First-principles data

Within r2SCAN, orthorhombic Ga4Mg3 (Immm, orthorhombic) is found to have a ⟨V_Bader⟩(Mg) of 6.8 Å3 and a ⟨V_Bader⟩(Ga) of 27.2 Å3.
InGa2Cl7 (Pna21) was studied in r2SCAN+rVV10, where its ⟨V_Bader⟩(In) equals 30.4 Å3, its ⟨V_Bader⟩(Ga) equals 10.8 Å3 and its ⟨V_Bader⟩(Cl) equals 31.3 Å3.
orthorhombic ordered Hf0.5Zr0.5B2 (Immm, orthorhombic) was studied in r2SCAN, where its ⟨V_Bader⟩(Hf) equals 11.7 Å3, its ⟨V_Bader⟩(Zr) equals 11.6 Å3 and its ⟨V_Bader⟩(B) equals 9.3 Å3.
Within r2SCAN, tetragonal ZnZrSc2 (P4mm, tetragonal) is found to have a ⟨V_Bader⟩(Sc) of 17.1 Å3, a ⟨V_Bader⟩(Zr) of 27.1 Å3 and a ⟨V_Bader⟩(Zn) of 25.0 Å3.
Within r2SCAN, hexagonal RhNiCo6 (P-6m2, hexagonal) is found to have a ⟨V_Bader⟩(Co) of 10.5 Å3, a ⟨V_Bader⟩(Ni) of 11.3 Å3 and a ⟨V_Bader⟩(Rh) of 14.7 Å3.
Within r2SCAN, tetragonal In3NbHf4 (P4/mmm, tetragonal) is found to have a ⟨V_Bader⟩(Hf) of 18.5 Å3, a ⟨V_Bader⟩(Nb) of 20.4 Å3 and a ⟨V_Bader⟩(In) of 25.3 Å3.
tetragonal Ti2SrSb2O (P4/mmm, tetragonal) was studied in r2SCAN, where its ⟨V_Bader⟩(Sr) equals 20.8 Å3, its ⟨V_Bader⟩(Ti) equals 10.7 Å3, its ⟨V_Bader⟩(Sb) equals 39.0 Å3 and its ⟨V_Bader⟩(O) equals 12.8 Å3.
Within r2SCAN, tetragonal Ga2CuHf (P4/mmm, tetragonal) is found to have a ⟨V_Bader⟩(Hf) of 14.1 Å3, a ⟨V_Bader⟩(Cu) of 14.9 Å3 and a ⟨V_Bader⟩(Ga) of 16.8 Å3.